First-principles data

Compound & Space group & Case & Method & Remark & Result \\
\hline
trigonal Ti$_2$AgAl$_3$ & No. 156 & (11$\bar{2}$0) slab, 8.7 Å slab & r2SCAN & - & mean distance to the nearest neighbour 2.718 Å; distance between the film's outermost nuclei 7.177 Å; shortest distance between two atoms 2.647 Å \\
monoclinic Hf$_3$Ni$_2$Si$_4$ & No. 12 & Ge$_\text{Si}$ (3-fold site), substituted fraction x = 1/12 & r2SCAN+rVV10 & - & substitution energy 0.60 eV \\
hexagonal Mn$_4$AuC$_2$As & No. 187 & (11$\bar{2}$0) slab, 4.4 Å slab & HSE12s & doubtful: it includes the strain energy of another functional's geometry & surface energy 0.92 J/m2 \\
orthorhombic Sc$_2$SbBi & No. 57 & Se$_\text{Bi}$, substituted fraction x = 1/8 & MACE-MPA-0 (machine-learned potential) & - & substitution energy -1.72 eV \\
cubic CaYAuSn & No. 216 & (110) slab, 7.8 Å slab & PBEsol & - & work function 3.49 eV \\
rhombohedral GaAl$_2$BAs$_4$ & No. 160 & - & HSE06 & - & calculated widest gap near the Fermi level 0.934 eV; calculated gap between filled and empty levels 0.934 eV \\
hexagonal La$_6$RhSn$_2$ & No. 189 & (10$\bar{1}$0) slab, 22.0 Å slab & HSE06 & doubtful: it includes the strain energy of another functional's geometry & surface energy 0.75 J/m2 \\
trigonal Rh$_2$Pt$_7$ & No. 162 & (10$\bar{1}$0) slab, 12.4 Å slab & HSE06 & - & work function 5.07 eV \\
Mg$_2$Ir$_3$Sb & - & slab model of the (10$\bar{1}$0) surface, ca. 8 Å thick, in the ordered crystal's own setting & LDA & - & calculated band gap 0.00 eV \\
tetragonal Pt$_4$Cu$_5$ & No. 139 & - & r2SCAN+SOC & doubtful: it includes the strain energy of another functional's geometry & formation energy -0.12 eV/atom \\
orthorhombic Rh$_2$Sb & No. 62 & neutral V$_\text{Rh}$ (site 2 of 2), 24-site supercell & HSE06 & - & density of states within about 0.4 eV of the Fermi level 0.441 states/eV per atom \\
rhombohedral InScO$_3$ & No. 160 & - & HSE06 & - & calculated smallest direct gap 3.782 eV \\